Task: estimate the RPBE//rev-vdW-DF2 result for the reaction SiICH3* → CH3* + SiI* on Si/Ti-terminated C54-TiSi2(131) (axes a < b < c) (remark: not checked against measurements).
Answer: ΔEr (each adsorbed species calculated separately) -0.20 eV

Q: What does rev-vdW-DF2//r²SCAN+rVV10 give for the etch step *RuO2 + *Cl → RuO2Cl(g) (the Ru is an adatom, and takes Cl from the terrace) on Ru(10-10) with 6.5 Cl per nm² on its terrace (0.92 nm² cell) (remark: not checked against measurements; its electronic state is in doubt; r2SCAN+rVV10's magnetism here may be an artefact; the open-shell product is less sure)?
A: The reaction energy to the separated products is 5.19 eV and the ΔE_des of the gaseous product is 4.97 eV.

Q: What does rev-vdW-DF2 give for the reaction Ir(EtCp)(chd)* → Ir(EtCp)* + chd* on Ir(100) (chd: 1,3-cyclohexadiene) (remark: this method puts whole depositions too far uphill; an adsorbed state has a lower form, perhaps behind a barrier)?
A: The ΔEr (each adsorbed species calculated separately) is -4.24 eV.

Q: What does RPBE//rev-vdW-DF2 give for the reaction Ni(tmeda)Cl2* + Si* → Ni(tmeda)Cl* + SiCl* on Ni/Si-terminated NiSi(010) (axes b < a < c) (tmeda: tetramethylethylenediamine) (remark: this method puts whole depositions too far uphill; may include a sideways shift of the top layer, which this method favours)?
A: The ΔEr (each adsorbed species calculated separately) is -0.84 eV.

Task: estimate the rev-vdW-DF2 result for the reaction Al(N(CH3)2)2(acac)* → Al(N(CH3)2)2* + acac* on Al-terminated Ni2Al3(10-11) (acac: acetylacetonate) (remark: this method puts whole depositions too far uphill).
Answer: ΔEr (each adsorbed species calculated separately) 0.07 eV

Q: What does RPBE//rev-vdW-DF2 give for the reaction HfCpCl3* → HfCl3* + (Cp)* on Hf/N-terminated HfN(100) (remark: this method puts whole depositions too far uphill)?
A: The ΔEr (each adsorbed species calculated separately) is 0.44 eV.

Task: estimate the r²SCAN+rVV10//rev-vdW-DF2 result for the reaction Al(CH3CH(CH2)CH3)(Me-amd)* → Al(CH3CH(CH2)CH3)* + Me-amd* on Al/Cu-terminated θ-CuAl2(101) (Me-amd: N,N'-dimethylacetamidinate) (remark: this method puts whole depositions too far uphill).
Answer: ΔEr (each adsorbed species calculated separately) 0.35 eV

Task: estimate the r²SCAN on r²SCAN+rVV10 geometries result for the reaction Sr-O + HCl → Sr-Cl + H-O of one molecule with one Sr-O bond in SrTiO3 (amorphous) (at one 2.66 Å bond picked for a low transition state, with the attacked Sr bonded to 7 O, and the leaving O to 1 Ti and 3 Sr at angles of 81°, 107° and 136° to the bond) (remark: the same calculation in r2SCAN+rVV10 missed its lab check on reaction energies; a learned potential made the glass; other bonds change too; the search is unsure in glasses with a metal; the molecule falls apart with no barrier).
Answer: ΔE_rxn (vs. free molecule + empty glass, negative = favourable) -1.63 eV

Task: estimate the RPBE//r²SCAN+rVV10 result for the etch step (*N)2(*NH)SiF + HCl(g) → (*N)2SiClF···*NH2 (HCl adding across the Si-N back bond (to *NH)) on amorphous Si3N4 with 4.3 NH2 and 4.3 NH per nm² (at the Si that starts bonded to F at 1.61, N at 1.70, N at 1.78 and N at 1.82 Å, 1.16 nm² cell) (remark: not checked against measurements; its edge-sharing tetrahedra may be unusually reactive; one patch of a glass that a learned potential made; one site of one small amorphous model; other bonds change too; the surface is metastable, as it has a lower form).
Answer: E(product) − E(separated reactants) -1.98 eV

Q: What does rev-vdW-DF2 on r²SCAN+rVV10 geometries give for the reaction Si-Si + H2 → Si-H + H-Si of one molecule with one Si-Si bond in silicon-rich hydrogenated amorphous silicon nitride (SiN:H) with 13% H (modelled as Si52N56H16) (at one 2.37 Å bond picked for a low product, with the attacked Si bonded to 3 N and 1 Si, and the leaving Si to 3 N and 1 Si at angles of 98°, 98° and 117° to the bond) (remark: the same calculation in r2SCAN+rVV10 missed its lab check on reaction energies; the glass is a bond-switching model)?
A: The ΔE_rxn (vs. free molecule + empty glass, negative = favourable) is -0.41 eV.

Task: estimate the rev-vdW-DF2 result for CCHCHCCHC* → CHCHCCHC* + C* on the Mo/Si-terminated (110) facet of tetragonal MoSi2 (remark: not checked against measurements).
Answer: ΔEr (each adsorbed species calculated separately) 0.46 eV

Q: What does rev-vdW-DF2 give for the reaction Al(CH3CH(CH2)CH3)(iPr-amd)* → Al(iPr-amd)* + CH3CH(CH2)CH3* on Al-terminated NiAl(100) (iPr-amd: N,N'-diisopropylacetamidinate) (remark: this method puts whole depositions too far uphill)?
A: The ΔEr (each adsorbed species calculated separately) is -0.09 eV.

Task: estimate the ωB97M-V//r²SCAN+rVV10 result for the ligand transfer F* + AlCl(CH3)2 → CH3* + AlFCl(CH3), which hands CH3 to a top Sc atom (originally bonded to 5 F; already with 2 CH3 in place of as many F) on five-coordinate site of ScF3(100) (1.62 nm² cell) (remark: not checked against measurements; a ligand lies under the surface in that form).
Answer: ΔE (separated reactants → separated products, most stable surface structure found) 0.72 eV

Task: estimate the HSE06-D3(BJ)//r²SCAN+rVV10 result for the etch step SOCl2(g) → Cl (on 2 La) + SOCl (on 1 La and 1 O), with the surface's La-O formed (SOCl2 breaking its S-Cl bond) on bare (0001) surface of hexagonal La2O3 (1.20 nm² cell) (remark: not checked against measurements).
Answer: E(product) − E(separated reactants) -2.81 eV

Q: What does r²SCAN on r²SCAN+rVV10 geometries give for the reaction Al-O + H2 → Al-H + H-O of one molecule with one Al-O bond in Al3O3N (amorphous) (at one 1.84 Å bond picked as typical, with the attacked Al bonded to 3 O and 1 N, and the leaving O to 3 Al at angles of 112° and 141° to the bond) (remark: the same calculation in r2SCAN+rVV10 missed its lab check on reaction energies; a learned potential made the glass; other bonds change too; the search is unsure in glasses with a metal; the molecule falls apart with no barrier)?
A: The ΔE_rxn (vs. free molecule + empty glass, negative = favourable) is 2.03 eV.

Task: estimate the r²SCAN on r²SCAN+rVV10 geometries result for the reaction La-O + NH3 → La-NH2 + H-O of one molecule with one La-O bond in La2Hf2O7 (amorphous) (at one 2.55 Å bond picked as typical, with the attacked La bonded to 8 O, and the leaving O to 1 Hf and 3 La at angles of 90°, 102° and 103° to the bond) (remark: the same calculation in r2SCAN+rVV10 missed its lab check on reaction energies; a learned potential made the glass; other bonds change too; the search is unsure in glasses with a metal; the energy may include a settling of the glass).
Answer: ΔE_rxn (vs. free molecule + empty glass, negative = favourable) 1.64 eV

Q: What does r²SCAN+rVV10//rev-vdW-DF2 give for SiBr(ads) + H(ads) → HBr(ads) + Si(ads) on Si-terminated HfSi(210) (axes b < c < a) (remark: not checked against measurements)?
A: The ΔEr (each adsorbed species calculated separately) is 0.99 eV.

Q: What does RPBE//rev-vdW-DF2 give for the decomposition of surface-bound HCHO to surface-bound CH2 and O on Rh(111) with 3.0 coadsorbed CH2CHCH2 per nm² (1.01 nm² cell) (remark: not checked against measurements)?
A: The ΔEr (each adsorbed species calculated separately) is 0.00 eV.

Q: What does r²SCAN+rVV10 give for the reaction I* + H* → HI(g) (recombinative desorption) at the two atoms of one dimer (Ge-I and Sn-H) on Ge(001)-(2×1):Cl surface, apart from the reacting sites (2.56 nm² cell) (remark: not checked against measurements)?
A: The reaction energy to the separated products is 1.84 eV, the ΔE_rxn (adsorbed products, before desorption) is 1.03 eV and the energy of desorption of the gaseous product is 0.81 eV.

Q: What does r²SCAN on r²SCAN+rVV10 geometries give for the reaction Zn-O + HF → Zn-F + H-O of one molecule with one Zn-O bond in amorphous ZnSnO3 (at one 2 Å bond picked for a low transition state and for a low product, with the attacked Zn bonded to 4 O, and the leaving O to 1 Zn and 2 Sn at angles of 102° and 117° to the bond) (remark: the same calculation in r2SCAN+rVV10 missed its lab check on reaction energies; a learned potential made the glass; other bonds change too; the search is unsure in glasses with a metal; the molecule falls apart with no barrier; the attacked bond doesn't fully break; includes a lasting rearrangement of the glass)?
A: The ΔE_rxn (vs. free molecule + empty glass, negative = favourable) is -1.52 eV.

Task: estimate the RPBE//r²SCAN+rVV10 result for the reaction Cl* + H* → HCl(g) (recombinative desorption) at neighbouring atoms of two dimers in one row (Ge-Cl and Si-H) on otherwise H-covered Ge(001)-2×1 (2.56 nm² cell) (remark: not checked against measurements).
Answer: reaction energy to the separated products 2.03 eV

Task: estimate the r²SCAN+rVV10 result for the reaction Si-O + H2 → Si-H + H-O of one molecule with one Si-O bond in Hf2Si2O5N2 (amorphous) (at one 1.59 Å bond picked as typical, with the attacked Si bonded to 2 O and 2 N, and the leaving O to 1 Si and 1 Hf at an angle of 171° to the bond) (remark: this method missed its lab check on reaction energies; a learned potential made the glass; the search is unsure in glasses with a metal; the attacked bond doesn't fully break).
Answer: ΔE_rxn (vs. free molecule + empty glass, negative = favourable) 1.27 eV

Q: What does PBE0-D3(BJ) on r²SCAN+rVV10 geometries give for the reaction P=O + HCl → P(Cl)-OH of one molecule with one P=O bond in phosphosilicate glass (P/Si molar ratio 0.125, simulated as Si32P4O74) (at one 1.45 Å bond picked as typical, with the attacked P bonded to O at 1.45, O at 1.57, O at 1.58 and O at 1.58 Å, and the double bond's O to 1 P) (remark: the same calculation in r2SCAN+rVV10 missed its lab check on reaction energies; the glass is a bond-switching model)?
A: The ΔE_rxn (vs. free molecule + empty glass, negative = favourable) is 0.84 eV.

Q: What does RPBE//r²SCAN+rVV10 give for the reaction O-H* + AlMe2(OiPr) → O-AlMe(OiPr)* + CH4 (first ligand exchange) on monoclinic ZrO2(-111) surface, hydroxylated to 2.3 terminal OH nm⁻² and 2.3 bridging OH nm⁻², with 2.3 H2O nm⁻² (1.33 nm² cell) (remark: not checked against measurements)?
A: The reaction energy ΔE, separated reactants → separated products is -2.45 eV, the reaction energy ΔE, separated reactants → separated products, at the most favorable site found is -2.35 eV, the reaction energy to the adsorbed product state, referenced to the separated reactants, before desorption is -2.27 eV and the energy of desorption of the gaseous product is -0.18 eV.

Task: estimate the optB88-vdW//rev-vdW-DF2 result for the reaction [CH3][N]1[Si]2[N]([CH3])[C]12[CH3]* → cyclo[C(CH3)N(CH3)SiN(CH3)]* on Ni(111) (remark: not checked against measurements).
Answer: ΔEr (each adsorbed species calculated separately) 0.45 eV

Task: estimate the RPBE//rev-vdW-DF2 result for the reaction AlH(Cp)* → AlH* + (Cp)* on Al/Cu-terminated η2-CuAl(001) (axes b < c < a) (remark: this method puts whole depositions too far uphill).
Answer: ΔEr (each adsorbed species calculated separately) -0.07 eV

Task: estimate the rev-vdW-DF2 on r²SCAN+rVV10 geometries result for the reaction Si-CH3 + HBr → Si-Br + CH4 of one molecule with one Si-CH3 bond in porous organosilicate glass (SiCOH) with a CH3:Si ratio of 2:3 (Si27C18O45H54 model) (at one 1.84 Å bond picked for a low transition state, with the attacked Si bonded to 3 O and 1 C, and the leaving C to 3 H and 1 Si at angles of 111°, 111° and 112° to the bond) (remark: the same calculation in r2SCAN+rVV10 missed its lab check on reaction energies; the glass is a bond-switching model).
Answer: energy of reaction (referenced to the free gas and pristine glass, with the byproduct desorbed to the gas phase, negative when favorable) -0.98 eV

Task: estimate the r²SCAN+rVV10//rev-vdW-DF2 result for the step with initial state cyclo[C(CH3)(O)CHCHCHCH]* and final state CH3C(O)CHCHCHCH* on Pt (111) (remark: not checked against measurements).
Answer: ΔEr (each adsorbed species calculated separately) -0.32 eV

Q: What does HSE06-D3(BJ)//r²SCAN+rVV10 give for the etch step (*Ge)(*GeF)2GeF + F(g) → (*GeF)2GeF2 + *Ge• (F• breaking the Ge-Ge back bond) on Ge(110) covered by 1 ML F (one per top Ge atom) (1.36 nm² cell) (remark: not checked against measurements)?
A: The E(product) − E(separated reactants) is -2.71 eV.

Task: estimate the optB88-vdW//rev-vdW-DF2 result for the reaction cyclo[CH(SiCl3)CHCHCHCH]* → cyclo[CH(SiCl2)CHCHCHCH]* + Cl* on Si-terminated ZrSi2(021) (axes c < a < b) (remark: not checked against measurements).
Answer: ΔEr (each adsorbed species calculated separately) -0.68 eV

Q: What does rev-vdW-DF2 give for the surface reaction SiF4* → SiF3* + F* on CsCl-type RuSi (110), Ru/Si-terminated, carrying 14.4 Si per nm² beforehand (0.97 nm² cell) (remark: not checked against measurements; the surface itself rearranges)?
A: The ΔEr (each adsorbed species calculated separately) is -0.22 eV.

Task: estimate the RPBE//rev-vdW-DF2 result for the reaction Al(C2H5)(CH3O)* → Al(CH3O)* + C2H5* on Al-terminated D023-ZrAl3(110) (remark: this method puts whole depositions too far uphill).
Answer: ΔEr (each adsorbed species calculated separately) 0.74 eV